First-principles data

Crystal & Symmetry & System & Method & Remark & Result \\
\hline
Au & Fm-3m, no. 225 & Hf diffusion via vacancies, Au-site substitutional–vacancy pair, vacancy also on the Au site & PBEsol on r2SCAN geometries & not checked against measurements & barrier to long-range 3D migration 1.50 eV; highest transition-state energy among the impurity hops, referenced to the ground-state impurity–vacancy complex 1.50 eV; binding energy of the solute–vacancy pair (positive values mean binding) 0.03 eV \\
indium zinc oxide (amorphous, 1 In per 2 Zn) & - & O atom (bonded to 4 Zn; 2.99 Å from the defect) at an O vacancy with one H 2.5 Å away (charge -1; as H on metal; the missing O was bonded to 1 In and 3 Zn; the metals nearest to the vacant site are In at 1.6 Å, Zn at 1.8 Å, Zn at 1.8 Å, Zn at 2.1 Å and In at 3.4 Å) & LAK on r2SCAN geometries & such values missed their lab check; a learned potential made the glass; it may ionize in a larger cell; metals trap two of the electrons, and in HSE06 such forms are almost never as stable as charge +1 & ¹⁷O quadrupole coupling C_Q (eQV_zz/h) 1.48 MHz \\
cubic SrTiO3 & Pm-3m & Re on Sr's site & r2SCAN & this charge state isn't settled & net atomic charge of Re from Bader analysis, defect charge state +2 2.16 e \\
IrCl3(ads) → IrCl2(ads) + Cl(ads) on Si-terminated IrSi(011), axes b < a < c, at an Si precoverage of 7.6 nm⁻² & - & slab cell with a surface area of 1.57 nm² & harmonic transition-state theory on r2SCAN+rVV10//rev-vdW-DF2 & the same calculation in rev-vdW-DF2 missed its lab check on clean surfaces' barriers; no saddle, as the path falls straight to the products; may be too fast, as any rise to the separated fragments isn't counted & log10 of the fraction of gas-phase collisions with the surface that lead to reaction at 300 °C 0.0 \\
Si & - & pair made of B on a lattice site and Se on a lattice site, charge 0, spin 1/2, about Cs symmetry, nucleus: Si with 3 Si at 2.34 to 2.35 Å and 1 Se at 2.53 Å, with the most spin, mean of 2 alike & HSE06 & probably depends on the cell's size; the isotropic part lacks core polarization & ²⁹Si A-tensor principal component of least magnitude -13.0 MHz; ²⁹Si A-tensor principal component of second-largest magnitude -13.0 MHz; largest-magnitude principal value of the ²⁹Si hyperfine tensor -47.7 MHz \\
CuBe & Pm-3m & in shear on (110) along [1-11], other stresses relaxed & r2SCAN & the structure may change to another form before the highest stress & τ_true(γ = 20.1%) 5.17 GPa; τ_true(γ = 21%) 5.13 GPa; τ_true(γ = 24.5%) 5.28 GPa; τ_true(γ = 26.2%) 5.49 GPa; τ_true(γ = 28%) 5.34 GPa \\
a-InGaZnO (In:Ga:Zn = 3:2:1) & - & Zn atom (with a share of the trapped electrons; neighbours O at 1.97, 1.99 and 2.21 Å; nearest metal Ga at 2.34 Å; 2.04 Å from the defect) at an O vacancy (charge 0; the missing O was bonded to 1 In, 1 Ga and 2 Zn; nearest metals Ga at 1.7 Å, Zn at 2.0 Å, In at 2.4 Å, Zn at 2.5 Å and Ga at 3.2 Å) & HSE06 ΔSCF on r2SCAN geometries & not checked against measurements; a learned potential made the glass & Zn 2p core-level binding energy shift relative to the Zn average in the defect-free film -0.12 eV \\
α-cristobalite SiO2(101) surface with 4.9 single silanol groups per nm² & - & band of the O-H stretch of OH bonded to Hf (the highest in wavenumber of 3 such; one mode per cell) at the reacting site after the step O-HfCl(OH)2* + H2O → O-Hf(OH)3* + HCl (earlier: HfCl4 binds at O-H and loses Cl as HCl, then H2O replaces the grafted group's Cl with OH, releasing HCl (twice)), 1.6 nm² per periodic cell & rev-vdW-DF2 & not checked against measurements; the product may have lower forms & IR intensity per cell with the field normal to the surface 100 km/mol \\